- monoclinic (P21/c) Hf0.5Zr0.5O2 with Zn on 3.12% of the cation sites and compensating vacancies on 1.56% of the O sites, clamped to the polar phase's (111) plane at +2% biaxial strain, in its own lowest orientation, one quasi-random Zr16Hf15ZnO63 cell: r²SCAN+rVV10 mean Z* of Zn 2.46 e, mean Z* of Hf 5.18 e, mean Z* of Zr 5.25 e, mean Z* of O -2.61 e